Simulation summary

compound & symmetry & method & result \\
\hline
Ge7Si9 & P1 & r2SCAN shifted to the HSE06 gap & refractive index at 589 nm in a direction 4° from the a axis 4.09; refractive index along the b axis at 589 nm 4.09; refractive index at 589 nm approximately along c* 4.12 \\
orthorhombic ZnSn2O5 & Cmcm & r2SCAN shifted to the HSE06 gap & refractive index at 589 nm for light polarized along a 1.89; refractive index along the b axis at 589 nm 1.94; n (E ∥ c, λ = 589 nm) 1.93 \\
rhombohedral Sr2O(CN2) & R-3m & r2SCAN shifted to the HSE06 gap & ordinary-ray index of refraction at a wavelength of 589 nm 1.72; n (E ∥ c, λ = 589 nm) 2.08 \\
trigonal KCaMoF6 & P-31c & r2SCAN+U shifted to the HSE06 gap & ordinary-ray index of refraction at a wavelength of 589 nm 1.48; n (E ∥ c, λ = 589 nm) 1.45 \\